Calculated properties

amorphous InGaZnO4 of low density (5.24 g/cm³), Zn atom (bonded to 5 O; 2.49 Å from the defect) at interstitial H (charge +1; as a hydroxyl; nearest metals Ga at 2.4 Å, Zn at 2.5 Å, In at 2.9 Å, Zn at 2.9 Å and Zn at 3.0 Å); HSE06 on r2SCAN geometries (remark: such values missed their lab check; a learned potential made the glass; includes a lasting rearrangement of the glass); quadrupole coupling C_Q of ⁶⁷Zn: 14.5 MHz
CH₂CH(CH)O* dissociation to CH₂CH(C)O* + H* at the (321) surface of molybdenum; RPBE//rev-vdW-DF2 (remark: not checked against measurements); reaction energy (each species adsorbed separately): -0.94 eV
NH₂/NH-terminated amorphous Si₃N₄ (4.3 NH₂/nm², 4.3 NH/nm²), reaction [C2H3O2]* + HfCl4 → Cl* + [C2H3O2]HfCl3 at a full inhibitor layer of acetic acid (bound by AcOH + NH2* → C2H3O2* + NH3; 4.3 per nm²), less one molecule per cell,, 1.16 nm² supercell; optB88-vdW//r2SCAN+rVV10 (remark: not checked against measurements; its edge-sharing tetrahedra may be unusually reactive; one patch of a glass that a learned potential made; the slab has a lower form); transition-state energy (relative to the separated reactants): 0.25 eV; activation barrier (from the adsorbed state): 2.31 eV; reaction energy (from the separated reactants to the adsorbed products): -1.25 eV; reaction energy (from the separated reactants to the separated products): 0.10 eV
added Zn atom in organosilicate glass (SiCOH), methyl-to-silicon ratio 2:3, defect charge +1, E_F at mid-gap, mean over cells (lowest-energy site in each); r2SCAN+rVV10 on r2SCAN geometries (remark: not checked against measurements; the glass is a bond-switching model); solution energy (against bulk Zn): 2.38 eV; solution energy (against a free Zn atom): 0.69 eV
PtAl2 [Fm-3m], fluorite-type structure, in tension along [100], other stresses relaxed; r2SCAN meta-GGA (remark: past the first instability in r2SCAN); transverse strain (along [010], at 25% tensile strain): -8.3 %; transverse strain (along [010], at 27.5% tensile strain): -8.8 %; transverse strain (along [010], at 30% tensile strain): -9.4 %; transverse strain (along [010], at 32.5% tensile strain): -9.8 %; transverse strain (along [010], at 35% tensile strain): -10.1 %; transverse strain (along [010], at 37.5% tensile strain): -10.5 %
*SiHCl → *SiH + *Cl on NbSi₂(101̄2) (Si-terminated); RPBE//rev-vdW-DF2 (remark: the saddle is mainly another motion than the bond's breaking); activation barrier from the adsorbed reactant: 0.48 eV
a shorted capacitor of wurtzite AlN (0001) between SrO-ended SrVO3(001) electrodes, 8 cation planes thick, cubic perovskite SrVO3 strained to fit the film, single domain; RPBE on r2SCAN+rVV10 geometries (remark: the same calculation in r2SCAN+rVV10 missed its lab check; an electrode reconstructed; an interface reacted; sensitive to spin; a band edge is near the Fermi level in r2SCAN+rVV10, so carriers may spill into the film; includes any change in the interface's bonding); change in the electron barrier on polarization switching (pointing away from the electrode minus toward it): 4.06 eV
gas-phase dissociative ionization e⁻ + Ga(OMe) → Ga⁺ + OCH3 + 2 e⁻; B2GP-PLYP-D3(BJ)//ωB97X-D3(BJ) (remark: not checked against measurements); thermochemical threshold energy at 0 K: 10.10 eV
tetragonal (P42/nmc) HfO2 with Al on 6.25% of the cation sites and compensating vacancies on 1.56% of the O sites, clamped to the polar phase's (001) plane at -3% biaxial strain, in its own lowest orientation, one quasi-random Hf30Al2O63 cell; DFT-LDA (remark: the same calculation in r2SCAN+rVV10 missed its lab check; the tetragonal cell is distorted, and is tetragonal only on average); energy relative to the polar Pca21 film: -5.6 meV per formula unit
monoclinic hafnia [#14], hafnium monovacancy (V_Hf), q = -4, defect density 1×10²⁰ cm⁻³, without phonon-carrier scattering, orientational average; r2SCAN + T-matrix and Boltzmann transport (remark: this method missed its lab check on dopants that give free carriers; the defect's scattering is probably a little low; the change in the bonds probably reaches beyond the atoms calculated; the host's anharmonic force constants fit less well than usual; a lower structure may have been missed; this charge state may not be the stable one); lattice thermal conductivity at 300 K (free paths limited by boundaries to 20 nm): 4.05 W/(m K); lattice thermal conductivity at 300 K (free paths limited by boundaries to 100 nm): 5.52 W/(m K); lattice thermal conductivity at 300 K (free paths limited by boundaries to 1000 nm): 7.30 W/(m K)
fluorinated α-Al₂O₃ (0001) surface with an F coverage of 15.3 nm⁻², reaction Al(en)* + 3 F* → Al vacancy + AlF3(en)(g) (en = ethylenediamine) at a top Al atom (originally bonded to 3 O and 3 F), 1.37 nm² surface cell; rev-vdW-DF2//r2SCAN+rVV10 (remark: not checked against measurements); desorption energy of the etch product: 2.69 eV
gas-phase dissociative ionization e⁻ + Nb(NtBu)(OH) → Nb(OH)⁺ + NtBu + 2 e⁻; PBE0-D3(BJ)//ωB97X-D3(BJ) (remark: not checked against measurements; a ground state's spin is unsure); thermochemical threshold energy at 0 K: 11.75 eV